Compound, Method, Remark, "Forward barrier E_a,fwd, referenced to the adsorbed reactant [eV]"
CHCHC(O)CCHC(ads) → CCHC(O)CCHC(ads) + H(ads) on the Mo(110) surface, RPBE//rev-vdW-DF2, -, 0.92
dissociation step cyclo[CH2CHCHCHCHCH]_ads → C6H6_ads + H_ads on the Ru(10-11) slab, optB88-vdW//rev-vdW-DF2, the same calculation in rev-vdW-DF2 missed its lab check; the saddle is mainly another motion than the bond's breaking, 0.37